MoCoRh5Ge (space group Pmmm) / HSE06 / density of electronic states g(E) within roughly 0.2 eV on either side of the Fermi level: 0.421 states/eV per atom
IrCuPt4 (space group I422, #97), in the unit cell of IrCuAl4 / LDA / density of electronic states g(E) within roughly 0.2 eV on either side of the Fermi level: 1.175 states/eV per atom
CuZnHgBO4 (space group I-4, #82) / MS1 / density of electronic states g(E) within roughly 0.2 eV on either side of the Fermi level: 0.353 states/eV per atom / electron spin polarization in an energy window around EF: -88.71 % / max. atomic spin moment ms: 0.149 Bohr magnetons
LaAl2B2 (space group P-3m1, #164), in the unit cell of LaAl2C2 / r²SCAN / density of electronic states g(E) within roughly 0.2 eV on either side of the Fermi level: 0.383 states/eV per atom / direction-averaged Drude plasma frequency: 4.740 eV / ωp (basal plane): 4.801 eV / Drude plasma energy ħω_p along the c axis: 4.617 eV / direction-averaged ρλ: 13.11 10⁻¹⁶ Ω m² / ρλ figure of merit for basal-plane transport: 12.61 10⁻¹⁶ Ω m²
CuPd2In (space group Fm-3m) / HISS / density of electronic states g(E) within roughly 0.2 eV on either side of the Fermi level: 0.305 states/eV per atom / mean Fermi velocity ⟨vF⟩: 10.71 10⁵ m/s
ScLaPt2Al2 (space group P-3m1, #164), 12 GPa / rev-vdW-DF2 / density of electronic states g(E) within roughly 0.2 eV on either side of the Fermi level: 0.568 states/eV per atom
HfNbInAl (space group P4mm) / LDA / density of electronic states g(E) within roughly 0.2 eV on either side of the Fermi level: 0.484 states/eV per atom / mean Fermi velocity ⟨vF⟩: 4.086 10⁵ m/s
HfZrTiTe6 (space group P3m1, #156) / r2SCAN+rVV10 / density of electronic states g(E) within roughly 0.2 eV on either side of the Fermi level: 0.317 states/eV per atom